Computed values

We ran DD-PBE0 on HSE06 geometries on Mg_C-As_C in cubic diamond (C) (charge 0, spin 1/2, about C3v symmetry, nucleus: C with 4 C at 1.52 to 1.55 Å, 2.79 Å from the atom with the most spin, mean of 3 alike) and found that its ¹³C Fermi contact term a is 8.70 MHz, its axial component b of the carbon-13 hyperfine tensor (A∥ = a + 2b) is 1.76 MHz and its atomic spin population (Voronoi partitioning) is 0.013 electrons.
When an O atom (bonded to 4 In; 3.69 Å from the defect) at an O vacancy (charge +2; the missing O was bonded to 4 In; nearest metals In at 2.1 Å, In at 2.2 Å, In at 2.5 Å, In at 2.6 Å and Zn at 3.4 Å) in non-crystalline In–Ga–Zn oxide with [In]:[Ga]:[Zn] = 10:1:1 is calculated with r2SCAN meta-GGA (remark: not checked against measurements; a learned potential made the glass; without the cell's charged background, about 0.2 eV higher per unit of positive charge; with the core hole its sign may differ), the O 1s binding energy shift in the initial-state approximation, relative to the O mean in the pristine film is 0.06 eV and the initial-state oxygen 1s core-electron binding energy minus that of the same atom without the defect is -0.14 eV.